Calculated properties

GeSi₅C₆ [P3m1, No. 156], in the PbSi₅C₆ lattice
functional: DFT (LDA)
electron effective mass m*: 0.46 mₑ